Computed values

crystal & system & theory & remark & result \\
\hline
a-InGaZnO$_{4}$ (cooling rate 270 K/ps) & O atom (bonded to 1 In, 1 Ga and 2 Zn; 3.97 Å from the defect) at an O vacancy holding one H (charge -1; as H on metal; the missing O was bonded to 1 In, 1 Ga and 2 Zn; nearest metals Zn at 1.7 Å, Zn at 1.8 Å, Ga at 1.8 Å, In at 2.6 Å and Zn at 3.3 Å) & HSE06 on r2SCAN geometries & such values missed their lab check; a learned potential made the glass; it may ionize in a larger cell; metals trap two of the electrons, and in HSE06 such forms are almost never as stable as charge +1 & C_Q(¹⁷O) 3.09 MHz \\
amorphous In-Ga-O with In:Ga = 3:1 & O atom (bonded to 4 In; 3.47 Å from the defect) at an O vacancy (charge +2; the missing O was bonded to 3 In and 1 Ga; nearest metals In at 2.2 Å, Ga at 2.3 Å, In at 2.3 Å, In at 2.8 Å and Ga at 3.1 Å) & r²SCAN & such values missed their lab check; a learned potential made the glass; the sign means little, as η is near 1 & C_Q(¹⁷O) -3.56 MHz; electric-field-gradient (EFG) asymmetry η 0.95 \\